Simulation summary

When tetragonal HfO2 (uniaxial [001] strain of +2%, laterally clamped) is calculated with GW (G0W0 from PBE), the calculated smallest direct gap is 6.366 eV. Experiment gives unstrained HfO2 (phase not stated) a smallest direct gap of 5.9 eV.